With r²SCAN, we obtain for a neutral indium-on-titanium antisite (next to 4 Sn and 8 Ti) in tetragonal SnIn₂Ti₅ (space group I4/mmm, no. 139) (40-atom simulation cell, with respect to the elemental phases) an energy of formation of 0.3 eV.